{"compound": "Ag₂CuSnSe₄", "space_group": "I4̄2m, #121", "system": "(100) slab, 14.2 Å thick layer", "method": "GGA-PBEsol", "average DOS within approximately ±0.2 eV of the Fermi level [states/eV per atom]": 0.474}
{"compound": "Hf2Ta3Ge4", "space_group": "P21/c", "method": "r²SCAN", "unit-cell edge length a [Å]": 6.957, "b lattice parameter [Å]": 6.936, "lattice constant c [Å]": 6.824}
{"compound": "Hf₁₀Ga₆N", "space_group": "P3̄1m, #162", "system": "(112̄0) slab, 7.9 Å thick layer", "method": "HSE", "average DOS within approximately ±0.2 eV of the Fermi level [states/eV per atom]": 0.611}
{"compound": "Ag4CuIn", "space_group": "P4/mmm", "system": "(110) surface, 4.2 Å film", "method": "DFT-LDA", "work function [eV]": 4.70}
{"compound": "Sc₃Zn₄SnSi", "space_group": "P6̄, #174", "method": "GGA-PBEsol", "bulk elastic modulus [GPa]": 95}
{"compound": "NbWRuCo5", "space_group": "Pmm2", "method": "r²SCAN", "average DOS within approximately ±0.4 eV of the Fermi level [states/eV per atom]": 0.798}
{"compound": "RhCo₅Ni₂", "space_group": "Pmmn, #59", "method": "r²SCAN", "average DOS within approximately ±0.4 eV of the Fermi level [states/eV per atom]": 0.710, "spin polarisation near the Fermi level [%]": -63.74, "largest local magnetic moment (spin contribution) [μ_B]": 1.963}
{"compound": "YMoN₃", "space_group": "Pmc2₁, #26", "system": "(010) slab, 11.8 Å thick layer", "method": "GGA-PBEsol", "ionization energy [eV]": 5.12}
{"compound": "MgRh₃In₂", "space_group": "Cmmm, #65", "method": "PET-OMAD-S (machine-learned potential)", "isotropic shear modulus μ (Hill approximation) [GPa]": 74.11, "E_VRH [GPa]": 190.5, "polycrystalline Poisson's ratio ν (Hill average)": 0.285, "isotropic aggregate V_P [km/s]": 4.986, "S-wave velocity of the polycrystalline material [km/s]": 2.734, "Debye characteristic temperature from elastic data [K]": 362.4}
{"compound": "Mg₂SeTe", "space_group": "P3m1, #156", "method": "GGA-PBEsol", "bulk elastic modulus [GPa]": 41}
{"compound": "CsCo₂S₂", "space_group": "I4/mmm, #139", "system": "(101) slab, 3.6 Å thick layer", "method": "BLYP", "remark": "doubtful: it includes the strain energy of another functional's geometry", "specific surface energy [J m⁻²]": 0.35}
{"compound": "In₄GaAsSb₄", "space_group": "I4̄m2, #119", "system": "(100) slab, 9.0 Å thick layer", "method": "HSE", "electron affinity (EA) [eV]": 3.75}
{"compound": "Mg₃TaIr₄", "space_group": "P4/mmm, #123", "system": "neutral antisite Mg on the Ta sublattice (Mg_Ta), 32-atom cell, μ_i = μ_i(pure element)", "method": "PET-OMat-S (machine-learned potential)", "E_form [eV]": 1.64}
{"compound": "CePd₂Al₇In", "space_group": "Cm, #8", "method": "HSE", "computed E_g [eV]": 0.00}
{"compound": "Ni₅Sn", "space_group": "Cmmm, #65", "method": "GGA-PBEsol", "remark": "doubtful", "magnetic moment [μB/atom]": 0.00}
{"compound": "BaSr₂Cu₃As₃", "space_group": "R32, #155", "method": "HSE", "average volume per atom [Å^3/atom]": 23.6}
{"compound": "TlTaF₆", "space_group": "Fm3̄m, #225", "system": "(110) slab, 10.0 Å thick layer", "method": "HISS", "computed E_g [eV]": 6.28}
{"compound": "B₈C₄Se₃S", "space_group": "C2, #5", "method": "HSE", "mass per unit volume [g/cm3]": 4.426, "avg. NN distance r_NN [Å]": 1.750, "unit-cell edge length a [Å]": 6.020, "b lattice parameter [Å]": 8.354, "lattice constant c [Å]": 6.020, "cell angle beta (conventional cell) [deg]": 90.01}
{"compound": "La₆RhCo₂", "space_group": "P3̄1m, #162", "system": "Y replacing La (Y_La), sublattice concentration 1/18", "method": "r2SCAN+rVV10+SOC", "average DOS within approximately ±0.4 eV of the Fermi level [states/eV per atom]": 0.880}
{"compound": "silicon sesquitelluride", "system": "free-standing 2D crystal", "method": "HSE", "work function [eV]": 4.92}
{"compound": "Sc4InAl", "space_group": "P-6m2", "method": "SOGGA", "average DOS within approximately ±0.2 eV of the Fermi level [states/eV per atom]": 1.359}
{"compound": "Pt₄CuSn", "space_group": "C2/m, #12", "system": "(100) slab, 8.8 Å thick layer", "method": "r²SCAN", "average DOS within approximately ±0.2 eV of the Fermi level [states/eV per atom]": 0.647}
{"compound": "Ge₂Si", "space_group": "P3̄m1, #164", "system": "neutral Li interstitial (Liᵢ), 24-atom host supercell, Ge-rich regime", "method": "WC", "remark": "doubtful: it includes the strain energy of another functional's geometry", "E_form [eV]": 0.16}
{"compound": "LiAgAl₂S₄", "space_group": "I4̄, #82", "system": "neutral Al self-interstitial (Alᵢ), 32-atom cell, μ_i = μ_i(pure element)", "method": "MACE-MPA-0+D3(BJ) (machine-learned potential)", "E_form [eV]": 2.90}